DFT results

Compound & Symmetry & Theory & Result \\
\hline
Ba2AuN & Fd-3m & HSE06 & computed band gap 1.03 eV \\
Cd$_{3}$AsAt$_{3}$ & Amm2, #38 & r2SCAN & magnetic moment 0.00 μB/atom \\
FeV$_{2}$O$_{5}$ & P1, #1 & r2SCAN+U & formation energy -2.21 eV/atom \\
K$_{2}$Pd$_{3}$F$_{12}$ & P$\bar{1}$, #2 & r2SCAN & formation energy -1.85 eV/atom \\